DFT results

a 3-atom Sn cluster on Si(111), with one H on each top Si atom, lowest form found, unreacted with the surface | PBEsol (remark: the same calculation in r2SCAN+rVV10 missed its lab check; rests on an intact structure that is metastable against reacting with the surface; a cluster changed between flat and heaped in this method) | cluster binding energy per atom vs. separated adatoms on the surface (positive = bound) 1.32 eV | E_(N−1) + E1 − EN (adsorbed clusters and isolated adatom) 2.13 eV
amorphous InGaZnO4 (a-InGaZnO4), O atom (bonded to 2 Ga and 1 Zn; 2.00 Å from the defect) at an O vacancy (charge +2; the missing O was bonded to 2 Ga and 1 Zn; nearest metals Ga at 1.6 Å, Zn at 1.9 Å, Zn at 2.5 Å, Ga at 2.8 Å and Zn at 3.1 Å) | r2SCAN (remark: not checked against measurements; a learned potential made the glass; includes a lasting rearrangement of the glass; without the cell's charged background, about 0.2 eV higher per unit of positive charge; with the core hole its sign may differ) | ΔEB(O 1s, initial state) with respect to the pristine-film O average 0.57 eV | O 1s binding energy shift in the initial-state approximation, relative to the same atom without the defect 1.17 eV
single Ru adatom at an A step (with a square microfacet) of fcc Co(111) | transition-state theory on r2SCAN+rVV10 with RPBE's prefactor (remark: this method missed its lab check on barriers) | single-path hop rate of a step-attached adatom along the step foot at 25 °C 3.2e+08 s⁻¹ | single-path hop rate of a step-attached adatom along the step foot at 100 °C 2e+09 s⁻¹ | single-path hop rate of a step-attached adatom along the step foot at 250 °C 1.5e+10 s⁻¹ | single-path hop rate of a step-attached adatom along the step foot at 400 °C 4.8e+10 s⁻¹
gas-phase ion-pair formation e⁻ + Ge(OMe)2 → Ge(OMe)⁺ + OCH3⁻ + e⁻ | B2GP-PLYP-D3(BJ)//ωB97X-D3(BJ) (remark: not checked against measurements) | thermochemical threshold at 0 K 8.91 eV
an isolated pair of neutral Ag and Cd atoms, lowest electronic state found, relative to the separate atoms | scalar-relativistic PBE0 (remark: not checked against measurements) | E_int at R = 1.4 Å 47.66 eV | E_int at R = 1.5 Å 30.79 eV | E_int at R = 1.6 Å 19.77 eV | E_int at R = 1.8 Å 7.878 eV | E_int at R = 2 Å 2.811 eV | E_int at R = 2.2 Å 0.694 eV
gas-phase reaction LaCp2(OEt) → LaCp2 + OEt | CCSD(T)//PBE0-D3(BJ) (remark: not checked against measurements; a large T1 diagnostic) | bond dissociation enthalpy, ΔH_298 478.2 kJ/mol
β-Si3N4 (P63/m), interstitial Zn, charge +2 | PBEsol (partly with r2SCAN force constants) + T-matrix (remark: not checked against measurements; the defect's scattering is probably a little low; a weak resonance can come from the cell's size; this method makes the pure crystal's conductivity far too high; rough, as an atom is too loosely held to be harmonic) | resonant frequency of phonon–defect scattering 1.3 THz
an isolated pair of neutral Si and Mo atoms, lowest electronic state found, classical scattering by the repulsive part of the potential, by centre-of-mass energy | scalar-relativistic CCSD(T) (remark: not checked against measurements; less sure, as one determinant describes the pair poorly) | σMT(E = 100 eV) 3.76 Å² | σMT(E = 300 eV) 2.26 Å² | σMT(E = 1000 eV) 1.10 Å² | σMT(E = 3000 eV) 0.525 Å²